- (110) NbRuRhAl surface (P4mm, #99), 8.5 Å thick layer: PBEsol DOS near E_F (about ±0.2 eV) 0.609 states/eV per atom
- (0001) MgAg3Zn3 surface (P63/m, #176), 9.0 Å thick layer: LDA DOS near E_F (about ±0.2 eV) 0.403 states/eV per atom
- (010) Zr2Co2Al surface (Immm, #71), 13.0 Å thick layer: HSE06 DOS near E_F (about ±0.2 eV) 0.480 states/eV per atom
- (100) Zr3B4 surface (Immm, #71), 8.0 Å thick layer: HSE06 DOS near E_F (about ±0.2 eV) 0.324 states/eV per atom
- (010) RhCoCuAl3 surface (Amm2, #38), 10.4 Å thick layer: rev-vdW-DF2 DOS near E_F (about ±0.2 eV) 0.516 states/eV per atom
- δ′-dititanium nitride: r²SCAN+rVV10 DOS near E_F (about ±0.2 eV) 0.415 states/eV per atom
- V2MnRu3 (P4/mmm): r2SCAN (remark: not the ground state) DOS near E_F (about ±0.2 eV) 0.593 states/eV per atom, spin polarisation of the electronic states near the Fermi level 21.65 %, G_VRH 109.2 GPa, modulus of elasticity (Hill average) 281.2 GPa, elastic constant C11 385.4 GPa, elastic constant C12 179.9 GPa
- iridium monoboride (IrB), (100) thin film, approx. thickness 8 Å, Co instead of the outermost Ir: TM DOS near E_F (about ±0.2 eV) 0.560 states/eV per atom, spin polarisation of the electronic states near the Fermi level -8.40 %, largest local magnetic moment (spin contribution) 0.992 μ_B
- TaPd2 (I4/mmm, #139): HSE06 DOS near E_F (about ±0.2 eV) 0.320 states/eV per atom, average band velocity magnitude at E_F 5.956 10⁵ m/s
- calcium (Ca), (0001) thin film, approx. thickness 13 Å, Cd instead of the outermost Ca: HSE06 DOS near E_F (about ±0.2 eV) 0.751 states/eV per atom
- (001) IrPt surface (I41/amd, #141), 11.6 Å thick layer: r2SCAN DOS near E_F (about ±0.2 eV) 1.291 states/eV per atom
- Y3Rh2Sn, (101) thin film, thickness: approx. 10 Å, indexing: ordered cell, substitution: Ir for outermost Rh: mBEEF DOS near E_F (about ±0.2 eV) 0.620 states/eV per atom